{"formula": "amorphous InGaZnO4 generated with a cooling rate of 3 K/ps", "case": "O atom (bonded to 2 In, 1 Ga and 1 Zn; 2.87 Å from the defect) (the lower in shift of 2 such) at an O vacancy holding one H (charge +1; as H on metal; the missing O was bonded to 2 In and 1 Ga; nearest metals Ga at 1.9 Å, In at 2.0 Å, In at 2.4 Å, Ga at 3.3 Å and Zn at 3.4 Å)", "xc": "DFT (r2SCAN)", "remark": "not checked against measurements; a learned potential made the glass; without the cell's charged background, about 0.2 eV higher per unit of positive charge; with the core hole its sign may differ", "initial-state O 1s core-level shift (CLS) from the mean O binding energy in the defect-free film [eV]": 0.19, "change in the atom's initial-state O 1s binding energy on introducing the defect [eV]": 0.01}